{"compound": "MgHg3Te4", "space_group": "P-43m", "method": "r2SCAN+rVV10", "average Bader volume per Mg atom [Å^3]": 7.7, "average Bader volume per Hg atom [Å^3]": 29.8, "average Bader volume per Te atom [Å^3]": 44.5}